Computed values

When rhombohedral CrKSe2 (R-3m) (600 K) is calculated with DFT (r2SCAN), the κL along a in a single 100 nm grain is 3.2 W m⁻¹ K⁻¹, the grain-interior phonon thermal conductivity parallel to b at 100 nm grain size is 3.2 W m⁻¹ K⁻¹ and the lattice thermal conductivity along the c axis within a single 100 nm grain is 1.7 W m⁻¹ K⁻¹.